Calculated properties

ZrNbSe4 (I-4m2, No. 119), uniaxially strained by -1% along [001]
functional: PBEsol
E_strain: 0.485 meV per atom
uniaxial stress (+ tensile, − compressive): -0.740 GPa

rhombohedral Al4C3 (R-3m), +3% uniaxial strain along [11-20]
functional: PET-MAD-S 1.6 (machine-learned potential)
E_strain: 8.103 meV per atom
uniaxial stress (+ tensile, − compressive): 7.453 GPa

rocksaline MgMoN2, +3% (0001) biaxial strain, out-of-plane dimension fixed
functional: optB88-vdW
E_strain: 35.17 meV per atom
half-trace of the in-plane stress tensor (compression negative): 17.65 GPa

LiCuInAlTe4 (I-4, No. 82), uniaxially strained by +1% along [110]
functional: PET-MAD-S 1.6 (machine-learned potential)
E_strain: 0.401 meV per atom
uniaxial stress (+ tensile, − compressive): 0.443 GPa

wurtzite ZnSe, -4.5% isotropic strain within the (10-10) plane
functional: PET-OMAD-S (machine-learned potential)
E_strain: 32.94 meV per atom
half-trace of the in-plane stress tensor (compression negative): -5.314 GPa

ZnAl2O4 spinel (Fd-3m), -2.25% uniaxial strain along [110], other dimensions held
functional: LDA
E_strain: 6.177 meV per atom
uniaxial stress (+ tensile, − compressive): -9.179 GPa

ordered In0.75Al0.25P (I-42m, No. 121), -1.6% isotropic strain within the (100) plane
functional: PBEsol
E_strain: 3.854 meV per atom
half-trace of the in-plane stress tensor (compression negative): -1.634 GPa

RuNi2Cu (P-6m2, No. 187), +0.5% isotropic strain within the (11-20) plane
functional: PET-OMat-S (machine-learned potential)
E_strain: 0.586 meV per atom
half-trace of the in-plane stress tensor (compression negative): 1.560 GPa

Si4C3Ge (Pmm2, No. 25), +2% isotropic strain within the (001) plane
functional: PET-MAD-S 1.6 (machine-learned potential)
E_strain: 9.087 meV per atom
half-trace of the in-plane stress tensor (compression negative): 5.740 GPa

alpha-AgAlO2, +0.5% isotropic strain within the (0001) plane
functional: r²SCAN
E_strain: 0.556 meV per atom
half-trace of the in-plane stress tensor (compression negative): 1.924 GPa

TlSbF6 (R-3m), +4.5% shear strain between [1-100] and [11-20]
functional: r²SCAN
E_strain: 1.101 meV per atom
shear stress σ_s: 0.477 GPa

AlB2N2P (I-4m2), +1.5% uniaxial strain along [001]
functional: MS2
E_strain: 2.168 meV per atom
uniaxial stress (+ tensile, − compressive): 5.191 GPa